First-principles data

We ran HSE06 on the TaPt (1 0 1) surface (P4/mmm) (thickness t = 9.2 Å) (remark: doubtful: it includes the strain energy of another functional's geometry) and found that its surface energy is 2.5 J/m².

We ran LDA on chalcopyrite-type ZnSnSb₂ (remark: doubtful: it includes the strain energy of another functional's geometry) and found that its ΔH_f is 0.1 eV/atom.

When a neutral Sn vacancy (V_Sn) (site 2 of 2) in TiSn₂PtSe₈ (P3m1) (pure-element reservoirs, 36-atom supercell) is calculated with SevenNet-l3i5 (machine-learned potential) (remark: doubtful: it includes the strain energy of another functional's geometry), the formation enthalpy is 3.1 eV.

When substitutional Mn on the Rh site (Mn_Rh) in RhPd₇ (Fm3̄m) (substitution level 1/4) is calculated with PBEsol, the lattice constant a is 7.730 angstrom, the average bond length at the dopant site (12 nearest neighbors) is 2.723 angstrom and the per-atom volume change ΔV/V_0 is 0.122 %.

When Fe₃Co₂Pd (P4/mmm) is calculated with PBEsol, the ΔH_f is 0.0 eV/atom.

We ran HSEsol on the Ge₂Bi₂Se₅ (0 1 0) surface (Cm) (thickness t = 8.6 Å) and found that its theoretical minimum direct energy gap is 0.741 eV.

When Cu₂SiSeTe₂ (Cmc2₁) is calculated with r²SCAN, the crystallographic density D_x is 5.607 g/cm3, the average distance from each atom to its closest neighbor is 2.431 angstrom, the lattice constant a is 12.33 angstrom, the length of lattice vector b is 7.023 angstrom, the lattice constant c is 6.694 angstrom and the average bond length from Si to its 10 closest atoms is 3.362 angstrom.

In experiments on undoped LuVO4 (I41/amd), the band gap is 3.8 eV (single crystal). When Rh substituting for V in LuVO4 (C2/c) (1 in 4) is calculated with AK13 (remark: doubtful), the theoretical width of the largest electronic gap close to E_F is 0.840 eV.